crystal, space group, system, functional, remark, result
sinoite (disilicon dinitride oxide), -, "vanadium dopant on a silicon site, N↑ − N↓ equivalent to 0 μB at q = +1 and 1 μB at q = 0", r2SCAN meta-GGA, such values missed their lab check, "E_rel (q = +1, from the q = 0 geometry) 0.81 eV; Huang–Rhys factor S for relaxation in charge state +1 from the geometry of charge state 0 13; effective vibrational quantum ħΩ at charge +1 along the generalized coordinate Q between charge states +1 and 0 52 meV; E_rel (q = 0, from the q = +1 geometry) 0.84 eV; Huang–Rhys factor S for relaxation in charge state 0 from the geometry of charge state +1 13; effective vibrational quantum ħΩ at charge 0 along the generalized coordinate Q between charge states +1 and 0 52 meV"
amorphous In-Ga-Zn oxide (In:Ga:Zn = 1:1:4), -, "Zn atom (neighbours O at 1.94, 2.00 and 2.01 Å; H at 1.57 Å; nearest metal Zn at 2.85 Å; 1.57 Å from the defect) at an O vacancy with one H 3.6 Å away (charge -1; as H on metal; the missing O was bonded to 2 In and 2 Zn; the metals nearest to the vacant site are In at 1.8 Å, In at 2.1 Å, Zn at 2.3 Å, Zn at 2.4 Å and In at 3.5 Å)", LAK ΔSCF on r2SCAN geometries, "not checked against measurements; a learned potential made the glass; it may ionize in a larger cell; metals trap two of the electrons, and in HSE06 such forms are almost never as stable as charge +1; without the cell's charged background, about 0.2 eV higher per unit of positive charge", Zn 2p XPS binding energy shift vs. the mean over Zn atoms in the defect-free film 0.02 eV
bare Au(111) substrate, -, "ordered monolayer of the thiol C11H24OS (R-SH → RS* + ½ H2, R = 11-hydroxyundecyl), molecules packed at 3.92 per nm², 2 to a cell", r2SCAN+rVV10 on rev-vdW-DF2 geometries, not checked against measurements; without the herringbone reconstruction, substrate work function before coating 5.30 eV
a single Al adatom on Al(111) with Zr in a quarter of its top layer, -, -, r2SCAN+rVV10, the added element's arrangement is assumed, "nearest Al neighbor distance at the minimum-energy binding site 2.66 Å; adatom height at the lowest-energy site, relative to the outermost atom of the clean surface 1.87 Å; magnitude of the adatom's Hirshfeld magnetic moment (spin only) at the lowest-energy site 0.00 μ_B"
amorphous SiO₂ surface with 4.1 OH groups per nm², -, "band of the scissor of CH2 bonded to C and N (mixed with the antisymmetric deformation of CH3 bonded to C; antisymmetric deformation of CH3 bonded to N; one mode per cell) at the reacting site before the step (O)2Hf(NEtMe)2* + H2O → (O)2Hf(NEtMe)(OH)* + HNEtMe (earlier: Hf(NEtMe)4 binds at O-H and loses NEtMe as HNEtMe, then the grafted group loses NEtMe as HNEtMe to another O-H), in-plane cell area of 1.5 nm²", r2SCAN+rVV10, "such values missed their lab check in r2SCAN+rVV10; one small patch, and a learned potential made the glass", harmonic vibrational frequency 1506 cm^-1
Pd₂In, Pnma, -, LAK, not checked against measurements, Fermi surface area (both spin channels included) 24.2 Å⁻²; vF (Fermi-surface average) 7.68 ×10⁵ m/s; density of states at the Fermi level 0.387 states/(eV atom)
"diamond(100)-(2×1), with one H on each dimer atom", -, "etch step (*C)2(*CH)CH + Br(g) → (*C)2(*CH)C• + HBr(g) (Br• taking H), 1.01 nm² cell", RPBE//r2SCAN+rVV10, not checked against measurements; without the halogen atom's spin-orbit coupling, ΔE (separated reactants → separated products) 0.56 eV
"PH₃ on mono-Br-terminated Si(100)-(2×1), both dimer atoms carrying one Br each", -, "molecular adsorption, coverage 0.85 nm⁻²", rev-vdW-DF2//r2SCAN+rVV10, not checked against measurements, adsorption energy (negative if bound) -0.16 eV
hexagonal lanthanum oxide, P3̄m1, "N_{O}–Hᵢ center, charge +1, spin 1/2, on the O site with 6 La at a mean 2.73 Å, about C1 symmetry, nucleus: La with 6 O at 2.27 to 2.69 Å, 1 H at 2.52 Å and 1 N at 2.92 Å, 2.92 Å from the atom with the most spin", HSE06 hybrid DFT, this charge is never the stable one, local spin population from Voronoi analysis 0.010 electrons; integrated s spin density inside the atomic PAW sphere 0.001 electrons; p-orbital spin population in the atom's PAW sphere 0.007 electrons; integrated d spin density inside the atomic PAW sphere -0.001 electrons; f-orbital spin population in the atom's PAW sphere 0.001 electrons
indium gallium zinc oxide, R3m, "Au_{In} defect, ordered model, q = +2", PBEsol (partly with r2SCAN force constants) + T-matrix, "not checked against measurements; the defect's scattering is probably a little low; a charged defect's resonance can depend on the cell's size; the change in the bonds probably reaches beyond the atoms calculated; the real, disordered material conducts heat much less well", "lowest resonance frequency in phonon scattering from the phase shifts, including broad resonances 2.4 THz"
clean (2×2)-reconstructed GaAs(111)A surface, -, "reaction PH2C(CH3)3(g) → PHC(CH3)3* + H* (dissociative adsorption; PHC(CH3)3 goes to the Ga atom and H to the As atom) at two bonded surface atoms (bare Ga and bare As), A = 1.66 nm² per surface cell", r2SCAN+rVV10, -, d(P–Ga) at the TS (bond formed) 2.38 Å; d(H–As) at the TS (bond formed) 1.71 Å; transition-state interatomic distance of the P–H bond broken in the reaction 1.90 Å; lower bound on ν_imag at the transition state 792 cm^-1
monoclinic (P21/c) Hf0.25Zr0.75O2 with Sc on 6.25% of the cation sites and compensating vacancies on 1.56% of the O sites, -, "stress-free, one quasi-random Zr23Hf7Sc2O63 cell", DFT (PBEsol), not checked against measurements, energy above the polar orthorhombic phase (Pca2_1) -54.6 meV per formula unit
amorphous indium gallium oxide with an atomic In:Ga ratio of 1:5, -, "Ga atom (bonded to 4 O; 2.46 Å from the defect) at an O vacancy holding two H (charge +2; as one H on metal and a hydroxyl; the missing O was bonded to 1 In and 2 Ga; nearest metals Ga at 1.8 Å, Ga at 1.9 Å, In at 2.5 Å, Ga at 3.2 Å and Ga at 3.6 Å)", HSE06 on r2SCAN geometries, "such values missed their lab check; a learned potential made the glass; the sign means little, as η is near 1", ⁷¹Ga quadrupole coupling C_Q (eQV_zz/h) -16.4 MHz
interstitial H in amorphous In-Hf-Zn oxide (In:Hf:Zn = 3:1:2), -, 145-atom sample no. 6, DD-PBE0 + transition-state theory with r2SCAN prefactors, "a learned potential made the glass; the activation energy is too high, to judge by measurements on In-Ga-Zn oxides; corrected for the glass's own relaxation", "log10(D [cm²/s]) (q = +1, T = 100 °C) -23.5; log10(D [cm²/s]) (q = +1, T = 200 °C) -18.7; log10(D [cm²/s]) (q = +1, T = 300 °C) -15.6; log10(D [cm²/s]) (q = +1, T = 400 °C) -13.4"
wet etching of the Si-N bond of SiF₂-NH in ring cluster SiF₂NH(SiH₂NH) (silicon nitride model) by water, -, "microsolvated by 3 additional waters, in pure water, associative channel", DLPNO-CCSD(T)/CBS//B3LYP-D4 plus ωB97M-V/SMD solvation, this method missed its lab check, "ΔGRC relative to isolated reactants (T = 25 °C) 26.2 kJ/mol; ΔG‡(TS1) vs. separated reactants (Si–O formation, 25 °C) 31.0 kJ/mol; ΔG of the first intermediate (adduct) vs. separated reactants at 25 °C 29.2 kJ/mol; Gibbs free energy of TS2 (3 H transfers) relative to the separated reactants at 25 °C 36.1 kJ/mol; free energy of intermediate 2 (an adduct) with respect to the isolated reactants at 25 °C -68.0 kJ/mol; ΔG‡ for Si-N bond cleavage via TS3 measured from the separated reactants at 25 °C -66.8 kJ/mol"
halite-type AlN with yttrium replacing 8.33% of the host cations, -, "zero external stress, random alloy modelled by one Al₄₄Y₄N₄₈ SQS", HSE06 on r2SCAN+rVV10 geometries, not checked against measurements, "valence band edge relative to the wurtzite VBM, with levels aligned at the anions 0.53 eV; CBM offset from the wurtzite phase with alignment at the anions 0.10 eV"